Computed values

Q: What does DFT (PBEsol) give for Ta5Mn (space group P4/mmm, #123) (remark: without LO-TO splitting)?
A: The top zone-centre optical mode is 243 1/cm.